Task: estimate the PBE result for a neutral Hf-on-Mg antisite defect (Hf_Mg) (site 1 of 2) in cubic Mg4HfN4 in P-43m (36-atom cell) (remark: doubtful: the moment doesn't fit the electron count, so bands are partly filled on this k-mesh).
Answer: net spin magnetisation per cell 0.876 μ_B and largest on-site spin moment 0.278 μ_B

Task: estimate the r2SCAN result for the neutral F self-interstitial (F_i) in cubic aluminium fluoride (32-atom cell).
Answer: net spin magnetisation per cell 1 μ_B and largest on-site spin moment 0.614 μ_B

Task: estimate the vdW-DF result for Bi substituting for Sn in BaSnF4 in P4/nmm (1 in 4) (remark: doubtful).
Answer: net spin magnetisation per cell 0.333 μ_B and largest on-site spin moment 0.175 μ_B

Q: What does PBEsol+D3(BJ) give for a neutral Si vacancy in GeSiO4 in P21 (24-atom cell)?
A: The net spin magnetisation per cell is 4 μ_B and the largest on-site spin moment is 0.966 μ_B.